Calculated properties

crystal  space group  system  method  result
HfSiO4  I41/amd  B on Si's site next to P on Si's site, charge +1, spin 1/2, about Cs symmetry  r²SCAN on HSE06 geometries  N↑ − N↓ summed over all B atoms -0.02 electrons; N↑ − N↓ summed over all Hf atoms -0.02 electrons; N↑ − N↓ summed over all O atoms 1.04 electrons; N↑ − N↓ summed over all P atoms 0.00 electrons; N↑ − N↓ summed over all Si atoms 0.00 electrons
h-BN  -  complex of substitutional C on the B site and N on the B site, charge state 0, total spin S = 1/2, near-C1 symmetry, experimental lattice constants  r²SCAN on HSE06 geometries  N↑ − N↓ summed over all B atoms 0.14 electrons; N↑ − N↓ summed over all C atoms 0.04 electrons; N↑ − N↓ summed over all N atoms 0.82 electrons